compound	case	method	remark	result
reaction AlI* + H* → Al* + HI* on Al/Cu-terminated η2-CuAl(001) (axes b < c < a)	-	optB88-vdW//rev-vdW-DF2	this method puts whole depositions too far uphill	ΔE_rxn (species adsorbed separately) 1.66 eV
I-doped In2O3 (Ia-3, 4.17% of O sites substituted, 1.9×10²¹ cm⁻³)	periodic charge-neutral doping, pristine r2SCAN lattice constants, SOC not included	r2SCAN meta-GGA	not checked against measurements	Fermi level relative to the conduction band minimum in the rigid-band model of the undoped host with the same number of electrons 1.691 eV; rigid-band density of states at the Fermi level of the undoped host at the same electron concentration 2.4e+21 per eV per cm³
bixbyite yttrium oxide	O-site N (NO), spin state with total moment 2 μB for defect charge +3 and 1 μB for defect charge +2	DD-r2SCAN	it has rearranged away from the named sites; one charge is never the lowest (negative U)	(3+/2+) level relative to the valence band maximum 1.89 eV; (3+/2+) level's depth below the conduction band minimum 4.93 eV
amorphous HfO2 with a surface OH density of 6.7 nm⁻²	band of the O-H stretch of weakly hydrogen-bonded OH bonded to two Hf (one mode per cell) at the reacting site after the step O-H* + O-HfCl3* → (O)2HfCl2* + HCl (earlier: HfCl4 binds at O-H and loses Cl as HCl), 1.2 nm² surface cell	r2SCAN+rVV10	not checked against measurements; one small patch, and a learned potential made the glass; the product may have lower forms	absolute IR intensity A per cell (E-field perpendicular to the surface) 76 km/mol